DFT results

RbCu2Sb2 in I4/mmm | r2SCAN+rVV10 | volume: 24 Å³ per atom
monoclinic Ta2NiSe7 in #12 | r2SCAN+rVV10 | exfoliation energy: 23.3 meV/Å² | exfoliation energy without the dispersion term: 5.25 meV/Å²
cubic Rb2ZrBr6 in #225 | r2SCAN+rVV10 | density: 4.14 g/cm³ | energy above competing phases: -77 meV/atom | cohesive energy: 3.70 eV/atom
orthorhombic Mg3(BO3)2 in #58 | r2SCAN+rVV10 | shear modulus: 88 GPa | Young's modulus: 218 GPa
triclinic Mg7OsBe8Si16P32 in #1 | r2SCAN | largest atomic moment: 0.51 μB | magnetisation: 0.00 T | lead of parallel spins over the best other order: -3 meV per magnetic atom
monoclinic InNb3O9 in #4 | r2SCAN+rVV10 | calculated band gap: 3.2 eV
triclinic ordered Zr0.75Ti0.25O2 in #2 | HSE06 | volume: 11 Å³ per atom
orthorhombic Y2HfN3 (103) surface in #71 | r2SCAN | surface energy: 1.3 J/m²
hexagonal HfTi2 (11-21) surface in #191 | r2SCAN | surface energy: 2.2 J/m²
cubic YB6 in #221 | r2SCAN | density: 3.73 g/cm³ | energy above competing phases: 13 meV/atom | cohesive energy: 6.36 eV/atom | states at Fermi level: 0.11 per eV per atom; vs experiment: density 3.72 g/cm³ (cubic, theoretical density)
vulcanite CuTe in #59, treated as non-magnetic | r2SCAN+rVV10 | formation energy: -0.1 eV per atom; vs experiment: CuTe (Pmmn): formation enthalpy -6 kcal/mol (298 K)
rhombohedral BaYMg17 (10-11) surface in #160 | the study of adsorption in BEEF-vdW (on RPBE's structures) | spread of the adsorption energy of OH over BEEF-vdW's ensemble: 0.29 eV | spread of the adsorption energy of Cl over BEEF-vdW's ensemble: 0.24 eV | spread of the adsorption energy of Cl less that of OH over BEEF-vdW's ensemble: 0.10 eV